DFT results

When rhombohedral Cs2TlRh3F12 (space group R-3m) is calculated with DFT-r2SCAN, the field gradient Vzz (Rh) is -12.5 ×10²¹ V/m² and the field gradient's asymmetry (Rh) is 0.00.
We ran DFT-r2SCAN on SrCaPdPt (space group Amm2) and found that its mean Bader basin volume (Sr) is 19.4 Å³, its mean Bader basin volume (Ca) is 14.8 Å³, its mean Bader basin volume (Pd) is 30.8 Å³ and its mean Bader basin volume (Pt) is 34.3 Å³.
When V5Ir (space group Cmmm) is calculated with DFT-r2SCAN, the formation energy is -0.4 eV/atom.
We ran r²SCAN+rVV10 on monoclinic CaBi4 (space group C2/c) and found that its states at the Fermi level is 0.39 per eV per atom.
In the lab, NiSe2 (Pa-3) shows a density of 6.792 g/cm³ (pyrite, powder, X-ray). When pyrite-type nickel diselenide is calculated with DFT-r2SCAN, the shear modulus is 55.1 GPa, the Young's modulus is 133 GPa, the Poisson ratio is 0.21, the density is 6.55 g/cm³, the hydrostatic bulk modulus is 76.7 GPa and the universal anisotropy index is 0.00.
When Tl3Sc3US8 (space group R-3m) is calculated with r²SCAN+rVV10 shifted to the HSE06 gap, the refractive index at 589 nm (across c) is 2.90 and the refractive index at 589 nm (along c) is 2.73.
We ran DFT-r2SCAN on tetragonal ordered Sr0.5Ca1.5Zn (space group P4mm) and found that its states at the Fermi level is 0.77 per eV per atom.
We ran r²SCAN+rVV10 on BaIrGa (space group P4/nmm) and found that its wavelength (dip in reflectance) is 530 nm and its reflectance (dip in reflectance) is 42 %.